ScSbO₄ (Cmmm, orthorhombic) by vdW-DF3-opt2 -> mean atomic volume 12.1 A^3/atom
KO8 (I4mm) by HSE06 -> mean atomic volume 16.0 A^3/atom